Calculated properties

According to DFT-r2SCAN, Ba2NpO4 (space group I4/mmm) has a sizes of spin moments (with spin-orbit coupling, Np) of 2.43 μB and a net spin moment (with spin-orbit coupling) of 2.86 μB per formula unit. At the r²SCAN+rVV10 level, Nb3Te2Se4 (space group P3m1, trigonal) shows a sizes of spin moments (with spin-orbit coupling, Nb) of 0.49 μB. At the DFT-r2SCAN level, OsLu2Ba3O9 (space group P-3m1, trigonal) shows a sizes of spin moments (with spin-orbit coupling, Os) of 0.84 μB and a net spin moment (with spin-orbit coupling) of 1.91 μB per formula unit. According to r²SCAN+rVV10, SnPuK2S4 (space group P2/m, monoclinic) has a sizes of spin moments (with spin-orbit coupling, Pu) of 4.00 μB. According to DFT-r2SCAN, CeTh2PuS4 (space group P2/m) has a sizes of spin moments (with spin-orbit coupling, Ce) of 0.90 μB, a sizes of spin moments (with spin-orbit coupling, Pu) of 4.76 μB and a net spin moment (with spin-orbit coupling) of 5.31 μB per formula unit. At the r²SCAN+rVV10 level, Nb4FeTe4 (space group Pbam, orthorhombic) shows a sizes of spin moments (with spin-orbit coupling, Fe) of 1.78 μB and a net spin moment (with spin-orbit coupling) of 1.97 μB per formula unit. At the r²SCAN+rVV10 level, GdLiRb2I6 (space group Fm-3m, cubic) shows a sizes of spin moments (with spin-orbit coupling, Gd) of 6.97 μB and a net spin moment (with spin-orbit coupling) of 6.98 μB per formula unit. According to DFT-r2SCAN, CuPt6Co (space group P4/mmm, tetragonal) has a sizes of spin moments (with spin-orbit coupling, Co) of 2.30 μB. According to DFT-r2SCAN, ZnPt6W (space group P4/mmm, tetragonal) has a sizes of spin moments (with spin-orbit coupling, W) of 0.03 μB. At the r²SCAN+rVV10 level, Fe4Te3Se (space group P1) shows a sizes of spin moments (with spin-orbit coupling, Fe) of 3.02 μB. At the DFT-r2SCAN level, MnPb2SbO8 (space group C2/m, monoclinic) shows a sizes of spin moments (with spin-orbit coupling, Mn) of 3.27 μB. At the r²SCAN+U+rVV10 level, VTlRbCl4 (space group I4mm, tetragonal) shows a sizes of spin moments (with spin-orbit coupling, V) of 2.46 μB. At the r²SCAN+U level, Sn2Ti3Cr3Li4O16 (space group Cm, monoclinic) shows a sizes of spin moments (with spin-orbit coupling, Cr) of 2.40 μB and a net spin moment (with spin-orbit coupling) of 2.00 μB per formula unit. At the r²SCAN+U level, NaPuMoO8S (space group I-4, tetragonal) shows a sizes of spin moments (with spin-orbit coupling, Pu) of 4.28 μB and a net spin moment (with spin-orbit coupling) of 4.84 μB per formula unit. At the DFT-r2SCAN level, Sc3PtNa4O8 (space group C2/m, monoclinic) shows a sizes of spin moments (with spin-orbit coupling, Pt) of 0.46 μB. According to DFT-r2SCAN, NpN2 (space group Fm-3m, cubic) has a sizes of spin moments (with spin-orbit coupling, Np) of 1.08 μB, a sizes of spin moments (with spin-orbit coupling, N) of 0.20 μB and a net spin moment (with spin-orbit coupling) of 0.85 μB per formula unit.